Computed values

compound, symmetry, system, method, DOS near E_F (about ±0.4 eV) [states/eV per atom]
Nb₅Ru₆Pt, C2/m, "tantalum incorporated on the niobium sublattice (site 3 of 3), on 1 of 10 sublattice sites", vdW-DF2, 0.842
AuNiBi, F4̄3m, "neutral antisite gold on the bismuth sublattice, calculated in a cell of 24 atoms", HSE06, 0.351
Mg₃LaY₂Ag₃, Amm2, -, HSE06, 0.655
Ca₄LaSe₅, I4/mmm, "neutral selenium vacancy (next to 6 Ca), calculated in a cell of 30 atoms", r²SCAN+SOC, 0.226